Computed values

Calculations on ordered In0.5Ga0.25Al0.25N [Pc] ((001) in-plane biaxial strain of -0.8%) with PET-OMat-S+D3(BJ) (machine-learned potential) yield an E_strain of 1.750 meV per atom and an average in-plane stress (tensile positive) of -2.772 GPa.
With GFN1-xTB (tight binding), we obtain for ordered Ge0.75Si0.25 [P3m1] (-0.5% uniaxial deformation along [0001]) an E_strain of 0.230 meV per atom and a σ (uniaxial, tension positive) of -0.615 GPa.